{"compound": "monoclinic LiAgF4", "space_group": "P21/c, No. 14", "system": "(001) surface, 4.0 Å thick", "method": "r2SCAN", "ionization potential [eV]": 8.63}
{"compound": "monoclinic Sn2STe", "space_group": "Cm, No. 8", "system": "(010) surface, 8.5 Å thick", "method": "PBE", "ionization potential [eV]": 4.50}